Calculated properties

Task: estimate the r²SCAN result for ReSi5N8 (P1) (dopants close together) (remark: doubtful: the reference from which the result counts may be unsound).
Answer: E(pair) − E(isolated defects) -1.516 eV

Q: What does GGA-PBEsol give for Ru4Al7Sb (P-1) (dopants close together) (remark: doubtful: the cells may differ in a second way, such as a distortion that only some of them made, so their differences needn't come from the stated change)?
A: The E(pair) − E(isolated defects) is -0.274 eV.

Q: What does GGA-PBEsol give for K9Ba9Sb8Te (R3m) (dopants close together) (remark: doubtful)?
A: The E(pair) − E(isolated defects) is 0.139 eV.

Q: What does HSE06 give for CuAu11Si2 (Cm) (far pair) (remark: doubtful: it includes the strain energy of another functional's geometry)?
A: The E(pair) − E(isolated defects) is 0.101 eV.

Task: estimate the r²SCAN result for Pb4Hf2Ti2SeO11 (P1) (middle pair).
Answer: E(pair) − E(isolated defects) -1.054 eV

Task: estimate the HISS result for PdW15 (Cmmm) (middle dopant–dopant configuration) (remark: doubtful: it includes the strain energy of another functional's geometry).
Answer: E(pair) − E(isolated defects) -0.020 eV

Q: What does SevenNet-0 (machine-learned potential) give for YMg7C8N16 (P2/m) (distant pair) (remark: doubtful: the cell's symmetry or starting geometry may have kept it from a lower structure)?
A: The E(pair) − E(isolated defects) is 0.337 eV.

Q: What does r²SCAN+D3(BJ)-ATM+SOC give for Mg4Pd9AuP4 (Cm) (distant pair) (remark: doubtful: it includes the strain energy of another functional's geometry)?
A: The E(pair) − E(isolated defects) is 0.719 eV.

Task: estimate the PET-OMat-S (machine-learned potential) result for NbNi17 (P-6m2) (far pair).
Answer: E(pair) − E(isolated defects) -0.237 eV

Q: What does GGA-PBEsol give for Nb7AlB6 (P-1) (distant pair) (remark: doubtful: the cell, or its vacuum, may be too small for this result)?
A: The E(pair) − E(isolated defects) is -0.293 eV.

Q: What does optPBE-vdW give for BaNb6AgO9 (Cm) (dopants close together) (remark: doubtful: it includes the strain energy of another functional's geometry)?
A: The E(pair) − E(isolated defects) is -0.562 eV.

Task: estimate the WC result for Pt2Ni4Al5Ga (Imm2) (middle dopant–dopant configuration) (remark: doubtful: it includes the strain energy of another functional's geometry).
Answer: E(pair) − E(isolated defects) 0.158 eV

Task: estimate the CHGNet 0.3.0 (machine-learned potential) result for Ir8Al7Co (Cmmm) (middle dopant–dopant configuration).
Answer: E(pair) − E(isolated defects) 0.084 eV

Task: estimate the r²SCAN result for WSi7GeC7 (Cm) (far pair) (remark: doubtful: the cells may differ in a second way, such as a distortion that only some of them made, so their differences needn't come from the stated change).
Answer: E(pair) − E(isolated defects) -1.146 eV

Task: estimate the HSE06 result for Ti6Zn5CoN2 (Imma) (distant pair) (remark: doubtful: it includes the strain energy of another functional's geometry).
Answer: E(pair) − E(isolated defects) -0.093 eV

Q: What does CHGNet 0.3.0 (machine-learned potential) give for In3Ga9Al12Ge2As22 (P1) (dopants close together)?
A: The E(pair) − E(isolated defects) is -0.096 eV.

Task: estimate the HSEsol result for Zr10AlSn5 (C2/m) (close pair) (remark: doubtful: it includes the strain energy of another functional's geometry).
Answer: E(pair) − E(isolated defects) -0.013 eV

Task: estimate the GGA-PBEsol result for Ti4Nb4Mo7Pb (Immm) (close pair) (remark: doubtful).
Answer: E(pair) − E(isolated defects) -0.064 eV

Task: estimate the r²SCAN+rVV10 result for Hf2Pt8AlNi5 (C2/m) (close pair) (remark: doubtful: it includes the strain energy of another functional's geometry).
Answer: E(pair) − E(isolated defects) 0.217 eV

Task: estimate the optB88-vdW result for Fe8NiGa3 (C2) (distant pair) (remark: doubtful: it includes the strain energy of another functional's geometry).
Answer: E(pair) − E(isolated defects) -0.050 eV

Task: estimate the PET-OMAD-S (machine-learned potential) result for In5SnSe6 (P-1) (dopants close together).
Answer: E(pair) − E(isolated defects) -0.039 eV

Q: What does BEEF-vdW give for Ta16V2N9 (Cm) (distant pair) (remark: doubtful: it includes the strain energy of another functional's geometry)?
A: The E(pair) − E(isolated defects) is -0.043 eV.

Task: estimate the PET-OMat-S (machine-learned potential) result for LuCd8S9 (Cm) (dopants close together).
Answer: E(pair) − E(isolated defects) 0.938 eV

Q: What does OFR2 give for Ta6SbAs8P3 (P1) (dopants close together) (remark: doubtful: it includes the strain energy of another functional's geometry)?
A: The E(pair) − E(isolated defects) is -0.046 eV.